Calculated properties

Calculations on the gas-phase ligand exchange Hf(N(CH3)2)3Cp + BH3 → HfH(N(CH3)2)2Cp + BH2N(CH3)2 with ωB97X-D3(BJ) yield a Hf-H distance (new bond in the first product) of 1.88 Å, a Hf-H Mayer bond order (new bond in the first product) of 0.98, a Hirshfeld charge on the Hf in the first product of 0.54 e, a B-N distance (new bond in the second product) of 1.39 Å, a B-N Mayer bond order (new bond in the second product) of 1.45 and a Hirshfeld charge on the B in the second product of 0.10 e.